Calculated properties

[r2SCAN] Zr6Sb2P (space group P-62m, #189): volume-normalized absorption cross section of a small nanosphere in water (400–700 nm) = 17 μm²/μm³, volume-normalized absorption cross section of a small nanosphere in water (700–1350 nm) = 3.7 μm²/μm³
[r2SCAN] HfZr (space group Pmma): DOS at the Fermi level = 0.66 per eV per atom